Calculated properties

amorphous InGaZnO₄ generated with a cooling rate of 3 K/ps, Ga atom (bonded to 4 O; 2.87 Å from the defect) at an O vacancy (charge +2; the missing O was bonded to 1 In, 1 Ga and 2 Zn; nearest metals Zn at 2.1 Å, Zn at 2.2 Å, Ga at 2.2 Å, In at 2.3 Å and Ga at 2.9 Å) | LAK on r2SCAN geometries (remark: such values missed their lab check; a learned potential made the glass) | ⁷¹Ga quadrupolar coupling constant C_Q: 16.0 MHz